When PtSi2 [Cmce] is calculated with r2SCAN, the volumetric mass density is 8.99 g/cm³.